Calculated properties

## O vacancy near the interface of a-Al2O3 on In2O3(001) in the bixbyite (Ia-3) structure, d = 3.1 Å from interface 2 into a-Al2O3, local coordination 3 × Al
DFT (r2SCAN) results
remark: one site in one model; not converged with the cell's size; a lower structure may be missing; the same calculation in HSE06 missed its lab check
effective correlation energy U for defect charge q = +1: -1.19 eV

## RuSi (#221), (110)[001] shear at a constant hydrostatic pressure of 4 GPa, other stress components relaxed, stress and strain relative to the hydrostatic state
DFT (r2SCAN) results
remark: past the first instability in r2SCAN
true shear stress at a shear strain of 14%: 13.9 GPa
true shear stress at a shear strain of 17.5%: 16.4 GPa
true shear stress at a shear strain of 21%: 17.8 GPa
true shear stress at a shear strain of 24.5%: 18.4 GPa
true shear stress at a shear strain of 28%: 18.6 GPa
true shear stress at a shear strain of 31.5%: 18.5 GPa

## (0001) face of hexagonal-phase La2O3 after hydroxylation, with OH at an areal density of 10.0 nm⁻², C atom (bonded to O and 2 C, and to O of the surface) of intact adsorbed hexafluoroacetylacetone (enol), 0.83 nm⁻² coverage
r2SCAN on r2SCAN+rVV10 geometries results
remark: one of several forms of this termination; the surface is metastable, as it has a lower form; a bond of the surface opens
net Bader charge of the carbon atom in the ground state: 1.18 e

## clean Co(0001), O atom (bonded to H, and to 3 Co of the surface) of intact adsorbed OH, 1.19 nm⁻² coverage
r2SCAN ΔSCF on r2SCAN+rVV10 geometries results
BE(O 1s) relative to the Fermi edge with single-line experimental calibration: 531.60 eV

## interstitial In near the interface of amorphous Al2O3 on amorphous InGa3Zn2O8, 4.9 Å into the amorphous Al2O3 from interface 2, bonded to 5 O at charge +3, bonded to 2 O at charge +1
DFT (r2SCAN) results
remark: one site in one model; includes a wider rearrangement of the stack; the defect moves or rebonds away from this site; the same calculation in HSE06 missed its lab check
effective correlation energy U for defect charge q = +2: -0.19 eV

## ordered Ga0.75Al0.25P (#215), molybdenum on the gallium site, ordered alloy
DD-RSH-CAM results
ZPL of the conduction-band-to-defect transition (initial charge state +1): 1.20 eV
Franck-Condon shift dFC for capture of an electron by a center of charge +1: 0.09 eV
PL peak position for radiative electron capture by the +1 charge state: 1.11 eV
FWHM at 300 K of the luminescence from electron capture by a centre of charge +1: 0.16 eV

## aminated monoclinic HfO2(001) (bridging NH2: 3.8 nm⁻², bridging OH: 3.8 nm⁻²), O atom (bonded to H and C; donating an H bond to O) of intact adsorbed hexafluoroacetylacetone (enol), 0.95 nm⁻² coverage
HSE06 ΔSCF on r2SCAN+rVV10 geometries results
remark: its lab check passed, but had no case like this; the surface is metastable, as it has a lower form; at best metastable, as a reacted form is lower; a bond of the surface opens
EB(O 1s) (adsorbate-free surface E_vac = 0, calibrated to one experimental line): 537.43 eV
O 1s binding energy shift relative to the substrate peak: 2.74 eV

## MgO (Fm-3m), Ga on Mg's site next to Sc on Mg's site, charge -1, spin 1/2, about C2v symmetry
DD-PBE0 on HSE06 geometries results
total gallium spin population: 0.03 electrons
total magnesium spin population: 0.10 electrons
total oxygen spin population: 0.18 electrons
total scandium spin population: 0.69 electrons

## clean Cu(111), surface Cu atom (bonded to 9 Cu, and to Sn of the adsorbate; 0.2 Å below the adsorbate-free surface's top heavy atom) beside intact adsorbed Sn(OMe)4, 1.14 nm⁻² coverage
r2SCAN ΔSCF on r2SCAN+rVV10 geometries results
remark: its lab check passed, but had no case like this; partly dissociated, with a bond stretched by over 18%
BE(Cu 2p3/2) relative to the Fermi edge with single-line experimental calibration: 933.08 eV
Cu 2p3/2 binding energy shift relative to the substrate peak: 0.27 eV
initial-state contribution to the substrate-referenced copper 2p3/2 binding-energy shift: 0.23 eV
relaxation contribution to the Cu 2p3/2 chemical shift with respect to the substrate peak: 0.04 eV

## β-Si3N4(0001) slab with 6.0 F and 6.0 NH per nm² on its surface, Al atom (bonded to 3 C, and to F of the surface) of intact adsorbed AlMe3, 0.67 nm⁻² coverage
r2SCAN ΔSCF on r2SCAN+rVV10 geometries results
remark: not checked against measurements; at best metastable, as a reacted form is lower
Al 2p3/2 core-level shift vs. Al bonded to 3 C in gas-phase Al(CH3)3: -1.42 eV
initial-state term of the Al 2p3/2 BE shift, ref. Al bonded to 3 C in gaseous AlMe3: -0.49 eV
final-state effect on the Al 2p3/2 core-level binding-energy shift relative to Al bonded to 3 C in gas-phase Al(CH3)3: -0.93 eV

## EtSH adsorbed on bare α-Al2O3(1-102), coverage 0.82 per nm², reacted: split into C2H5S (on Al) and H (on O), 1 S-H bond opened
HSE06-D3//r2SCAN+rVV10 results
remark: not checked against measurements; other products may be lower
energy of reactive adsorption from the gas phase, negative for exothermic adsorption: -1.69 eV

## 2H-S2W, carbon on the sulfur site next to a missing sulfur atom, 2H polytype, at the measured lattice, charge -1, Cs but nearly C3v symmetry, local vibrational mode: the 2nd highest of 3, mainly a stretch of W-C
hybrid DFT (HSE06) results
harmonic vibrational wavenumber: 774 cm-1

## CN4Si2 (#41), silver on the carbon site
r2SCAN with HSE06 band edges results
remark: such peaks were too low in GaN
PL peak position for radiative electron capture by the 0 charge state: 2.19 eV

## α-quartz SiO2(0001) with a geminal silanol density of 9.7 nm⁻², one impact of a neutral 25 eV Ar atom, incident along the normal, aimed at a point 0.1 Å from the highest Si atom, on a line that passes 1.36 Å from O at the top and 1.42 Å from O 0.2 Å below the top, slab at 0 K, at the moment of the greatest force on the projectile
r2SCAN molecular dynamics results
remark: one trajectory, not a mean
F_projectile: 28.0 eV/Å
rNN(projectile–Si): 1.64 Å
signed depth of the projectile from the uppermost host atom (positive downward): -0.53 Å

## BN (F-43m), C on B's site next to Mg on B's site, charge +1, spin 1/2, about Cs symmetry, nucleus: Mg with 4 N at 1.83 to 1.85 Å, part of the defect, 1.85 Å from the atom with the most spin
DD-PBE0 on HSE06 geometries results
magnesium-25 quadrupole coupling constant eQV_zz/h: 12.6 MHz
Voronoi atomic spin population ρ: 0.028 electrons

## zincblende AsGa, interstitial nickel atom, most stable geometry for each charge state
DD-r2SCAN results
defect relaxation volume for q = 0: 7.0 Å^3
dE_f/dε for biaxial strain in the (001) plane, tension positive, q = 0: -38 meV/%
strain derivative of the defect formation energy for uniaxial stress along [110] (tensile strain positive), charge state 0, minimum over defect orientations: -28 meV/%
rate of change of the formation energy with uniaxial-stress tensile strain along [110], q = 0, highest value over orientations: -9 meV/%

## NbSi2 (P6222), neutral Nb vacancy, rich limits set by the pure elements or spontaneous vacancies, ignoring other compounds
DFT (r2SCAN) results
remark: not checked against measurements
E_f (Nb-rich): 3.97 eV
E_f (Si-rich): 2.36 eV

## reaction CH3OH* → CH3* + OH* on Rh(211) precovered with 1.7 hfac per nm², 1.78 nm² cell, hfac: hexafluoroacetylacetonate
rev-vdW-DF2 results
remark: this method missed its lab check on clean surfaces' barriers; the layer has a lower arrangement that the search missed; the search may have missed a lower arrangement of the layer; the clean surface's cell may differ in width
ΔETS relative to the clean surface (gas-phase reference for both): -0.28 eV

## MgAl2O4 spinel (Fd-3m), Sb on Mg's site
hybrid DFT (HSE06) results
r_min(Sb–O), charge state q = 0: 2.07 Å
displacement of Sb from the lattice site in charge state 0: 0.40 Å
r_min(Sb–O), charge state q = -1: 2.10 Å
displacement of Sb from the lattice site in charge state -1: 0.49 Å

## Ge(100)-(2×1), with one H on each dimer atom, adsorbed product of the step Ge-H* + AlMe2(OiPr) → Ge-Me* + AlHMe(OiPr), coverage 0.78 per nm²
r2SCAN on r2SCAN+rVV10 geometries results
remark: the product may have lower forms
adsorption-induced vacuum level shift ΔE_vac (relative to the surface without adsorbate): -0.14 eV

## aqueous conversion of [La(C2H4NO2)(OH)(H2O)7]⁺ (tricapped trigonal prismatic, singlet, ligand bound by 1 carboxyl O) to [La(C2H4NO2)(OH)(H2O)6]⁺ (dodecahedral, singlet, ligand bound by 1 carboxyl O), balanced by liquid water; ligand, in any protonation state: glycinate
r2SCAN-D4/SMD//B3LYP-D4 with no outer waters results
remark: not checked against measurements
standard Gibbs energy change at 25 °C: 1.8 kJ mol⁻¹

## Si-site In complexed with H in the vicinity of the Si(001)–HfO2 interface, 3.0 Å inside the Si from interface 1, where its top (001) surface meets HfO2
hybrid DFT (HSE06) results
remark: one site in one model; shallow levels aren't counted; its depth differs with its charge
thermodynamically stable charge state with the Fermi level at the Si valence band maximum: 1 e
q(EF = EC), Si: 0.00 e

## low-density a-InGaZnO4 model with ρ = 5.53 g·cm⁻³, O atom (neighbours Ga at 1.81 Å (which has 4 O), Zn at 2.11 Å (4 O), In at 2.24 Å (4 O), In at 2.49 Å (5 O); 2.14 Å from the defect) at an O vacancy (charge +2; the missing O was bonded to 2 In and 1 Ga; nearest metals In at 2.2 Å, Ga at 2.3 Å, In at 2.4 Å, In at 3.3 Å and Ga at 3.6 Å), spectrum broadened by 1 eV, photon energies calibrated using the experimental ZnO peak
LAK with a full core hole on r2SCAN geometries results
remark: such values missed their lab check; a learned potential made the glass
photon energy at which the O K-edge absorption cross section first reaches 0.25 Mb: 531.82 eV
center of mass of the O K-edge XAS spectrum between 528 and 548 eV: 538.15 eV
oxygen K-edge absorption peak energy (1st of 5 peaks): 533.1 eV
O K-edge NEXAFS peak energy (2nd peak out of 5): 534.7 eV
O K-edge XANES peak position (peak 3 of 5): 538.0 eV
E_peak (O K-edge XAS, peak 4 of 5): 543.2 eV

## CTi (#225), solute Os atoms, chemical potentials bounded by the elemental phases or spontaneous vacancy formation, competing compounds not considered
DFT (r2SCAN) results
remark: not checked against measurements
activation energy for interstitial diffusion at equilibrium under Ti-rich conditions, referenced to the most stable site: 7.95 eV
activation energy for interstitial diffusion at equilibrium under C-rich conditions, referenced to the most stable site: 8.75 eV